The (1 0 0) surface of Sr2Ca2Bi2S (I4/mmm, no. 139) (5.2-Å-thick slab) was studied in HSE12, where its electron affinity (EA) equals 2.07 eV. A neutral La vacancy in LaZrGe (P4/nmm) (24-atom cell, from the pure elements) was studied in DFT (LDA) (remark: doubtful: it includes the strain energy of another functional's geometry), where its E_form equals 3.17 eV. V substituting for Ga in Ga2Te5 (I4/m) (1 in 8) was studied in DFT-HSE06, where its energy of substitution equals -0.08 eV. Experimentally, bulk CsBiS2 (β, CsSbS2 type, P21/c) has a band gap of 1.43 eV. The (0 0 1) surface of β-CsBiS2 (3.6-Å-thick slab) was studied in DFT-HSE06, where its theoretical band-gap energy equals 2.92 eV. PdZn7 (Fm-3m, no. 225) was studied in DFT-r2SCAN, where its a-axis lattice constant equals 7.637 Å. Within DFT-PBEsol, a neutral V_Co center in Co2AuSe4 (I4_1/amd, no. 141) (28-atom host supercell) is found to have a mean density of states in a window of roughly ±0.4 eV centred on EF of 0.550 states/eV per atom. An In_Ga center (site 3 of 3) in Ga5AlN5As (P3, no. 143) (dopant: In, 20%) was studied in DFT-r2SCAN, where its theoretical widest DOS gap near the Fermi level EF equals 1.510 eV and its theoretical energy separation between the highest filled and lowest empty states equals 1.510 eV. Within DFT-PBEsol, a neutral Si interstitial in Y3AuAl3Si2 (P31m) (27-atom cell, from the pure elements) is found to have an E_form of 2.93 eV. Within rVV10, VIn7Se8 (Pm, no. 6) (pair arrangement: intermediate) (remark: doubtful: it relaxed to a cell whose proportions differ from the given one's by over 8%) is found to have a net spin magnetization integrated over the cell of 3.778 μ_B, a largest local magnetic moment (spin contribution) of 1.788 μ_B and a pair interaction energy (negative = attractive) of 0.048 eV. A Br_O center (site 2 of 3) in Al4CO4 (Cmc2_1, no. 36) (substituted fraction x = 1/16) was studied in DFT-PBEsol, where its net spin magnetization integrated over the cell equals 0.969 μ_B and its largest local magnetic moment (spin contribution) equals 0.083 μ_B. Within DFT-PBEsol, a (11-20) film of SrAl2H2 (thickness of about 14 Å, with substitution of the outermost H by F) is found to have a work function Φ of 3.59 eV. Within DFT (LDA), a neutral Al_As center (site 2 of 3) in Al6PAs5 (Cm, no. 8) (36-atom host supercell) is found to have a theoretical energy separation between the highest filled and lowest empty states of 0.000 eV. Pt4Cu2Al9 (P3m1) was studied in OFR2, where its mean density of states in a window of roughly ±0.4 eV centred on EF equals 0.198 states/eV per atom. Within DFT-r2SCAN, an Au_Al center (site 5 of 5) in TiAl3 (I4/mmm, no. 139) (dopant: Au, 2.08%) is found to have an a-axis lattice constant of 3.857 Å, a cell length c of 33.59 Å, a mean distance between the dopant and its 12 nearest neighbours of 2.819 Å and a relative variation of the volume per atom of 0.148 %. The (1 0 0) surface of BaIr2GaSn (P4/nmm, no. 129) (6.6-Å-thick slab) was studied in DFT-r2SCAN, where its work function Φ equals 3.56 eV. Within PET-MAD-S 1.6 (machine-learned potential), Ti4SiN3 (P63/mmc) is found to have an incompressibility of 205 GPa. Na substituting for Rb in RbKPdBr4 (Pmmm) (1 in 8) was studied in GAM (remark: doubtful: it includes the strain energy of another functional's geometry), where its energy of substitution equals 0.76 eV. Within DFT-HSE06, the (0 1 0) surface of Mg2Cd3S4Se (Imm2, no. 44) (8.2-Å-thick slab) is found to have a theoretical minimum direct band gap of 2.743 eV. A Mo_Mg center (11-fold site) in β′-Mg9Si5 (substituted fraction x = 1/18) was studied in DFT (LDA), where its mean density of states in a window of roughly ±0.4 eV centred on EF equals 0.294 states/eV per atom. The (110) surface of IrRhCoAl3 (P4mm) (4.2 Å film) was studied in HSEsol, where its net magnetic moment μ equals 0.25 μB/atom. FrCuAs (C2/m, no. 12) was studied in DFT-PBEsol (remark: without LO-TO splitting), where its maximum zone-center phonon frequency (no LO-TO splitting) equals 307 cm-1. Within rVV10, a vanadium atom occupying a Hf lattice site in Hf2ZrTiSe8 (C2/m, no. 12) (substituted fraction x = 1/8) (remark: doubtful: the moment doesn't fit the electron count, so bands are partly filled on this k-mesh) is found to have a net spin magnetization integrated over the cell of 1.75 μ_B and a largest local magnetic moment (spin contribution) of 1.472 μ_B. Ca2BiPO6 (Cmc2_1, no. 36) was studied in r2SCAN+D4 (remark: doubtful), where its harmonic average of the effective mass of holes over crystal directions equals 8.505 m0. Within DFT-HSE06, Ti5Zn2Al (I4/mmm, no. 139) is found to have a mean density of states in a window of roughly ±0.2 eV centred on EF of 0.700 states/eV per atom.